{"formula": "silicon (001) (clean, 2x1 reconstruction)", "case": "band of the Si-H stretch of SiH bonded to three Si (one mode per cell) at the reacting site after the step SiHCl3(g) → SiCl3* + H* (at the two atoms of one dimer (bare Si and bare Si)), supercell cross-section 2.4 nm²", "xc": "rev-vdW-DF2", "remark": "the product may have lower forms", "ν̃_harm [1/cm]": 2087}
{"formula": "amorphous In-Ga-Zn oxide (In:Ga:Zn = 2:2:1)", "case": "O atom (neighbours Ga at 1.89 Å (which has 5 O), In at 2.06 Å (6 O), In at 2.25 Å (5 O)), defect-free, quenched sample 6", "xc": "LAK ΔSCF on r2SCAN geometries", "remark": "not checked against measurements; a learned potential made the glass", "XPS chemical shift ΔEb of the O 1s level relative to its mean in the defect-free film [eV]": -0.24}
{"formula": "F on Te's site in free-standing monolayer 2H-WTe2", "xc": "dielectric-dependent range-separated hybrid r2SCAN", "maximum stable defect charge q_max [e]": 1, "lowest stable charge state [e]": -1}
{"formula": "perovskite SrTiO3 with 1 Zr for Ti in 4 formula units", "case": "(111) film clamped to the lattice of SrRuO3, space group P1, pseudocubic axes a ≤ b ≤ c", "xc": "DFT (LDA)", "remark": "the same calculation in PBEsol on the r2SCAN+rVV10 structure missed its lab check; for one orientation of the dopants", "clamped-ion permittivity ε∞,a": 5.77, "optical dielectric constant along the b axis": 5.78, "optical dielectric constant along the c axis": 5.66}